Computed values

Task: estimate the r²SCAN on HSE06 geometries result for the complex formed by a La atom occupying a Hf lattice site and a F atom occupying an O lattice site in HfO2 (hafnium oxide) [Pca2_1] (q = -1, S = 1/2, 3-fold coordinated O site with a mean Hf–O distance of 2.10 Å, approximate C1 symmetry) (remark: this charge is never the stable one; the electron may be partly the host's own).
Answer: net spin magnetization summed over all F sites 0.01 electrons, net spin magnetization summed over all Hf sites 0.63 electrons, net spin magnetization summed over all La sites 0.00 electrons and net spin magnetization summed over all O sites 0.36 electrons

Q: What does HSE give for the complex formed by a Ge atom occupying a La lattice site and a F atom occupying an O lattice site in A-type lanthanum oxide (q = -1, S = 1/2, 4-fold coordinated O site with a mean La–O distance of 2.39 Å, approximate C1 symmetry) (remark: this charge is never the stable one)?
A: The net spin magnetization summed over all F sites is 0.01 electrons, the net spin magnetization summed over all Ge sites is 0.50 electrons, the net spin magnetization summed over all La sites is 0.15 electrons and the net spin magnetization summed over all O sites is 0.34 electrons.

Task: estimate the r²SCAN on HSE06 geometries result for F on O's site next to Y on Zr's site in ZrSiO4 [I41/amd] (charge +1, spin 1/2, about C1 symmetry).
Answer: net spin magnetization summed over all F sites 0.00 electrons, net spin magnetization summed over all O sites 1.04 electrons, net spin magnetization summed over all Si sites -0.02 electrons, net spin magnetization summed over all Y sites 0.00 electrons and net spin magnetization summed over all Zr sites -0.02 electrons

Q: What does HSE give for the complex formed by a Zn atom occupying a Ga lattice site and a F atom occupying an O lattice site in monoclinic gallium oxide (charge: +1 e, spin: 1/2, sites: Ga (CN = 4, mean d(Ga–O) = 1.84 Å) and O (CN = 3, mean d(O–Ga) = 1.91 Å), approx. symmetry: C1)?
A: The net spin magnetization summed over all F sites is 0.00 electrons, the net spin magnetization summed over all Ga sites is -0.02 electrons, the net spin magnetization summed over all O sites is 1.02 electrons and the net spin magnetization summed over all Zn sites is 0.00 electrons.

Task: estimate the HSE result for the complex formed by a La atom occupying a Hf lattice site and a F atom occupying an O lattice site in ordered Hf0.5Zr0.5O2 [Pc] (polar orthorhombic phase, alternating Hf/Zr (001) layers, charge state +1, S = 1/2, O site coordinated by 1 Hf and 2 Zr (average distance 2.11 Å), approximately C1 symmetry) (remark: a lower, rearranged state exists).
Answer: net spin magnetization summed over all F sites 0.00 electrons, net spin magnetization summed over all Hf sites -0.02 electrons, net spin magnetization summed over all La sites 0.03 electrons, net spin magnetization summed over all O sites 0.99 electrons and net spin magnetization summed over all Zr sites -0.01 electrons

Q: What does HSE give for F on N's site next to F on N's site in wurtzite GaN [P63mc] (charge +1, spin 1/2, about C1 symmetry) (remark: this charge is never the stable one)?
A: The net spin magnetization summed over all F sites is 0.03 electrons, the net spin magnetization summed over all Ga sites is 0.63 electrons and the net spin magnetization summed over all N sites is 0.34 electrons.

Q: What does HSE give for the complex formed by a Hf atom occupying a Ge lattice site and a F atom occupying an O lattice site in hexagonal germanium dioxide (q = 0, S = 1/2, approximately C1 symmetry) (remark: this charge is never the stable one)?
A: The net spin magnetization summed over all F sites is 0.11 electrons, the net spin magnetization summed over all Ge sites is 0.48 electrons, the net spin magnetization summed over all Hf sites is 0.05 electrons and the net spin magnetization summed over all O sites is 0.36 electrons.

Task: estimate the PBEsol on HSE06 geometries result for Li on Zn's site next to interstitial F in InGaZnO4 [P2/m] (Ga and Zn ordered in rows, charge -1, spin 1/2, about C1 symmetry).
Answer: net spin magnetization summed over all F sites 0.08 electrons, net spin magnetization summed over all Ga sites -0.01 electrons, net spin magnetization summed over all In sites 0.00 electrons, net spin magnetization summed over all Li sites 0.00 electrons, net spin magnetization summed over all O sites 0.89 electrons and net spin magnetization summed over all Zn sites 0.04 electrons